DFT results

The (11-20) surface of Nb2CP in P63/mmc (4.9 Å film) was studied in DFT (PBEsol), where its density of states within about 0.2 eV of the Fermi energy equals 0.528 states/eV per atom.